Computed values

r2SCAN+rVV10 run on Si(111) with one H bonded to every outermost Si atom, etch step (*Si)GeCl3 + H(g) → *Si• + GeHCl3(g) (H• breaking the last Ge-Si back bond, from the Ge side), 1.15 nm² slab cell (remark: the saddle covers only a later part of the step) finished: germanium-hydrogen distance in the transition-state geometry, for the bond that forms = 1.52 Å, r(Ge-Si) at the TS, bond broken = 2.80 Å, lower bound on the imaginary-mode wavenumber of the transition state = 286 cm-1
r2SCAN+rVV10 run on germanium (100)-(2×1) with a single chlorine on each dimer atom, etch step H(g) → H (on its neighbour Ge), with the surface's Ge-Ge parted (the first reaction of H• near the Ge-Ge back bond of (*Ge)2GeCl2; once the site has reacted with 1 Cl2), 1.28 nm² slab cell (remark: includes the strain of a crowded layer; the saddle may be that of another motion) finished: germanium-hydrogen distance in the transition-state geometry, for the bond that forms = 3.92 Å, lower bound on the imaginary-mode wavenumber of the transition state = 156 cm-1